First-principles data

compound  symmetry  system  method  remark  result
Si(100)-(2×1), with one H on each dimer atom  -  reaction Si-H* + Ru(cymene)(chd) → Si-Ru(chd)(cymene·H)* (Ru(cymene)(chd) = (1,3-cyclohexadiene)(p-cymene)ruthenium), 1.18 nm² cell  HSE06-D3(BJ)//r2SCAN+rVV10  not checked against measurements; the product is barely a minimum  reaction energy (from the separated reactants to the adsorbed products) 0.17 eV
non-crystalline In–Ga–Zn oxide with [In]:[Ga]:[Zn] = 2:1:1  -  O atom (bonded to 3 In and 1 Ga; 2.75 Å from the defect) at an O vacancy holding one H (charge +1; as H on metal; the missing O was bonded to 1 In and 2 Ga; nearest metals Ga at 1.8 Å, In at 2.0 Å, Ga at 2.7 Å, Zn at 3.2 Å and In at 3.3 Å)  r2SCAN meta-GGA  such values missed their lab check; a learned potential made the glass  quadrupole coupling C_Q of ¹⁷O -1.80 MHz; field-gradient asymmetry η 0.61
amorphous phosphosilicate with a 1:8 phosphorus-to-silicon atom ratio (represented by Si$_{32}$P$_4$O$_{74}$)  -  one N2 molecule, at one cell's bottleneck, in a ring of 11 Si, 1 P and 12 O atoms, centred 2.09 Å from the nearest atom of the undisturbed glass, closest contact N to O 2.52 Å, at the transition state  r2SCAN+rVV10  the glass is a bond-switching model  Bader charge of the molecule -0.02 e; bond length in the molecule 1.111 Å; largest displacement of an atom of the glass 0.57 Å; strain energy of the glass 0.43 eV
an O vacancy with added N near the interface of amorphous Al2O3 on amorphous In3GaZn2O8  -  6.7 Å into the amorphous In3GaZn2O8 from interface 2  HSE06 hybrid DFT  one site in one model; this method missed its lab check  isotropic N-14 hyperfine coupling of the atom with the most spin (charge state +3) 21.4 MHz
the gas-phase dissociative electron attachment e⁻ + RuFCl → RuF + Cl⁻  -  -  CCSD(T)//ωB97X-D3(BJ)  not checked against measurements  thermochemical threshold energy at 0 K 0.84 eV
H$_3$O⁺-assisted Si–N scission of Si(NHSiH$_3$)(OSiH$_3$)(OH)-NHSiH$_3$ (SiON cluster model) by HF in water  -  3 further explicit waters, etchant at 1 mol/L, its parts already together, associative path  r2SCAN-D4/SMD//B3LYP-D4  this method missed its lab check  Gibbs energy of the reactant complex relative to the separated reactants (25 °C) 14.0 kJ/mol; Gibbs energy of the first transition state relative to the separated reactants (Si-F forms and H transfer, 25 °C) 29.4 kJ/mol; Gibbs energy of the first intermediate relative to the separated reactants (adduct, 25 °C) -9.8 kJ/mol; Gibbs energy of the second intermediate relative to the separated reactants (adduct, 25 °C) -8.9 kJ/mol; Gibbs energy of the second transition state relative to the separated reactants (H transfer, 25 °C) -10.3 kJ/mol; Gibbs energy of the third intermediate relative to the separated reactants (adduct, 25 °C) -26.8 kJ/mol
amorphous InGaZnO$_4$ (a-InGaZnO$_4$)  -  H atom (of a hydroxyl; nearest O at 0.985 and 1.74 Å; its O has Ga at 1.90 Å (which has 4 O), In at 2.29 Å (5 O)) at interstitial H (charge +1; as a hydroxyl; nearest metals Ga at 2.4 Å, Zn at 2.5 Å, In at 2.7 Å, Ga at 2.8 Å and In at 3.1 Å)  HSE06 on r2SCAN geometries  such values missed their lab check, which had only other elements; a learned potential made the glass  quadrupole coupling C_Q of ²H 0.232 MHz; field-gradient asymmetry η 0.10
HI adsorbed on bare W(110)  -  coverage 0.88 per nm², intact  r2SCAN+rVV10  this method missed its lab check; at best metastable, as a reacted form is lower in r2SCAN+rVV10  adsorption energy (negative if bound) -0.98 eV
tellurantimony (antimony tritelluride)  -  Sn$_{\mathrm{Te}}$, on the 6c site with 3 Sb neighbours at a mean 3.00 Å, with the pure elements as reservoirs  r2SCAN+rVV10 with HSE06 band edges  an unsure finite-size correction; a lower state may be missing; not checked against measurements  formation energy with Fermi level in mid gap 0.58 eV; most stable charge with Fermi level in mid gap -2 e
the gas-phase dissociative ionization e⁻ + GaCl3(NMe3) → GaCl3 + NMe3⁺ + 2 e⁻  -  -  r2SCAN-D4//ωB97X-D3(BJ)  not checked against measurements  thermochemical threshold energy at 0 K 9.11 eV
thermal ALD of NiAl on Al/Ni-terminated NiAl(110) from Ni(tmeda)Cl2, then Al(N(CH3)2)3, then H2  -  doses: 10 Pa for 2 s then 100 Pa for 10 s then 100 Pa for 10 s, with 5 s purges, tmeda: tetramethylethylenediamine  a mean-field microkinetic model on RPBE//rev-vdW-DF2 (worse than guessing on published processes)  this model missed its lab check; the model has no sink for the precursor's carbon, so any that stays limits growth; the precursor may be bound too weakly, as this method favours another spin; no growth of NiAl, with solid AlN favoured; that may be false, as this functional puts deposition too far uphill  net Al growth per cycle (300 °C) 0.016 atoms/nm²; net Ni growth per cycle (300 °C) 0.015 atoms/nm²
aqueous C5H11NO2S  -  singlet, protonated at amine N; ligand, in any protonation state: L-methioninate  ωB97M-V/SMD//B3LYP-D4 with no outer waters  -  intrinsic atomic orbital charge on the most negative donor atom -0.76 e; intrinsic atomic orbital charge on the most positive H 0.384 e
hexagonal germanium oxide  -  Mo$_{\mathrm{Ge}}$  HSE06 hybrid DFT  -  emission width at 300 K (electron capture at charge +2) 0.83 eV
(0001)-oriented graphite  -  one impact of a neutral 36 eV Ar atom, incident along the normal, on a line that passes 0.70 Å from C at the top and 0.72 Å from C at the top, slab at 0 K, depths below the host's highest atom, negative above it  r2SCAN molecular dynamics  one trajectory, not a mean  kinetic energy of the projectile (at 1 fs) 36.02 eV; kinetic energy of the projectile (at 5.9 fs) 35.67 eV; kinetic energy of the projectile (at 10.9 fs) 32.89 eV; kinetic energy of the projectile (at 16.4 fs) 21.83 eV; kinetic energy of the projectile (at 19 fs) 14.79 eV; kinetic energy of the projectile (at 25.4 fs) 3.74 eV
Ru_i in amorphous TiN  -  relaxed from the largest voids, mean over sites  RPBE on r2SCAN geometries  not checked against measurements; a learned potential made the glass; the glass settled further at some sites  solution energy (against bulk Ru) 1.08 eV
the reaction BOC(CH3)(CHC(CH3)(O))* → acac* + B* on Ir(111)  -  acac: acetylacetonate  harmonic transition-state theory on optB88-vdW//rev-vdW-DF2  the same calculation in rev-vdW-DF2 missed its lab check on barriers  log10 of the forward rate constant in s⁻¹ (200 °C) -3.7; log10 of the forward rate constant in s⁻¹ (300 °C) -0.6; log10 of the forward rate constant in s⁻¹ (400 °C) 1.6; log10 of the backward rate constant in s⁻¹ (300 °C, per site at unit coverages) 7.9
SiO$_2$ (amorphous, dried, strained and exposed Si, free OH: 1.4/nm²)  -  C atom (in C9H17N2Zr; bonded to H, 2 C and Zr; one of 5 alike) of reacted ZrCp(NMe2)3 (split into C9H17N2Zr (on O) and C2H6N (on Si)), coverage 0.69 per nm²  r2SCAN on r2SCAN+rVV10 geometries  one small patch, and a learned potential made the glass; the surface is metastable, as it has a lower form; other products may be lower  Bader charge of C (ground state) -0.23 e; Bader charge of C (with the core hole, counting its charge) -1.27 e; adsorbate's gain of Bader electrons with the core hole (which overstates the charge transfer) 0.10; range of the initial-state C 1s shifts over the like atoms (highest less lowest) 0.20 eV
decomposition of surface-bound Ti(CH$_3$NCH$_2$) to Ti* and CH$_3$NCH$_2$* on Al-terminated Al$_3$Ti (110)  -  -  harmonic transition-state theory on rev-vdW-DF2  this method missed its lab check on barriers  log10 of the forward rate constant in s⁻¹ (200 °C) -2.3; log10 of the forward rate constant in s⁻¹ (300 °C) 0.3; log10 of the forward rate constant in s⁻¹ (400 °C) 2.1; log10 of the backward rate constant in s⁻¹ (300 °C, per site at unit coverages) 11.0
CH$_3$C(CH)(CH$_2$)NH$_2$* → CH$_3$C(C)(CH$_2$)NH$_2$* + H* on the Mo/N-terminated β-Mo$_2$N(001) surface  -  -  RPBE//rev-vdW-DF2  not checked against measurements  reaction energy (each species adsorbed separately) -0.17 eV
gaseous InH3(PMe3)  -  name: trihydrido(trimethylphosphine)indium  r2SCAN-D4//ωB97X-D3(BJ)  not checked against measurements; the ion is at best metastable  anion vertical detachment energy (the anion is in loosely held pieces) 1.55 eV
Ge(100)-(2×1)-H with singly H-terminated dimer atoms  -  reaction Ge-H* + AlMe2(OiPr) → Ge-AlMe(OiPr)* + CH4 (ligand exchange on a hydrogen-ended surface), 1.28 nm² cell  transition-state theory on ωB97M-V//r2SCAN+rVV10  not checked against measurements  log10 of the rate constant of crossing the barrier in s⁻¹ (from the adsorbed state, 100 °C) -4.8; log10 of the rate constant of crossing the barrier in s⁻¹ (from the adsorbed state, 200 °C) -1.1; log10 of the rate constant of crossing the barrier in s⁻¹ (from the adsorbed state, 300 °C) 1.4; log10 of the rate constant of crossing the barrier in s⁻¹ (from the adsorbed state, 400 °C) 3.1
unsupported (111) nanosheet comprising 5 cationic layers of orthorhombic Pca21-HfO$_2$  -  polar axis c, with 2 × (F⁻ added on the positive face and O replaced by F on the negative face) per 45 Å² cell  one-shot HSE06 on r2SCAN+rVV10 orbitals and geometries  this method missed its lab check; the k-mesh can miss a band edge  ionisation energy (from the bulk band edge, polarization's positive face) 7.28 eV; ionisation energy (from the bulk band edge, polarization's negative face) 7.23 eV
4H-carborundum  P6$_3$mc  La$_{\mathrm{i}}$ diffusion, path: the lowest for long-range travel within one plane, charge +3  HSE06 hybrid DFT  not checked against measurements  migration barrier 2.79 eV; migration volume (positive if pressure raises the barrier) -2.2 Å³; slope of the migration barrier with tensile biaxial strain in the (001) plane 23 meV/%; slope of the migration barrier with tensile strain under uniaxial stress along [100] (minimum over orientations) -91 meV/%; slope of the migration barrier with tensile strain under uniaxial stress along [100] (maximum over orientations) 209 meV/%
Si-doped rutile TiO$_2$ (1 Si replacing Ti in 8 formula units)  -  (110) film clamped to the lattice of MoO2, space group Cm  r2SCAN+rVV10  not checked against measurements; for one orientation of the dopants  mean bond length of Ti 1.921 Å; shortest bond of Ti 1.791 Å; effective coordination number of Ti 5.4; largest displacement of Ti from its ideal site 0.28 Å; mean bond length of Si 1.738 Å; shortest bond of Si 1.697 Å